First-principles data

Within DFT-PBEsol, the (001) surface of CrB-type SrGe in Cmcm (14.5 Å film) (remark: doubtful) is found to have an electron work function of 2.94 eV.
Within r2SCAN+SOC, the (001) surface of Ti5NbRu6 in Immm (6.5 Å film) is found to have an electron work function of 4.60 eV.